1T-niobium(IV) selenide, -1% equibiaxial strain in (0001) by rev-vdW-DF2 (remark: without LO-TO splitting) => highest Γ-point phonon frequency 305 cm^-1
CdMgSSe (space group P3m1) by HSE06@PBE => calculated smallest valence-to-conduction band gap at the same k-point 2.650 eV
hafnium titanate (HfTiO4) (space group P-3m1) by SevenNet-0 (machine-learned potential) => average volume per atom 27 Å3/atom
Mn5FeSn2 (space group Amm2), under an applied pressure of 15 GPa by r2SCAN (remark: doubtful) => near-Fermi-level density of states (DOS, window half-width ≈ 0.2 eV) 0.694 states/eV per atom, spin polarisation of the electronic states near the Fermi level 11.62 %
NbWGe2Si2 (space group Amm2), on the lattice of VWGe2Si2 by PBEsol => near-Fermi-level density of states (DOS, window half-width ≈ 0.2 eV) 0.252 states/eV per atom
K3GaO3 (space group C2/m) by HSE06@PBE => calculated smallest valence-to-conduction band gap at the same k-point 4.440 eV
HfZr2TiSi4 (space group Pm), +2% [001] uniaxial strain by PBE => maximum first-shell Hf–neighbour separation r_max 2.911 Å, average transverse strain -0.424 %
Zn4ZrP2As2 (space group P4/mmm), +1% equibiaxial strain in (001) by PBEsol => average volume per atom 19 Å3/atom
Cd4SeTe3 (space group P3m1), +2% biaxial strain in the (0001) plane, other dimensions held by PBE => ΔE vs. the undeformed cell 6.141 meV/atom, mean in-plane stress (negative in compression) 1.549 GPa
In3Ga2P3As2 (space group Imm2) by PBEsol => maximum first-shell In–neighbour separation r_max 2.602 Å
manganese thiophosphate (MnPS3), sheet, strained +0.75% along both in-plane axes by PBE => VBM depth below vacuum 5.3 eV
Mo2S3Se (space group Pmn21), +3% equibiaxial strain in (010) by r²SCAN+rVV10 => calculated smallest valence-to-conduction band gap at the same k-point 1.020 eV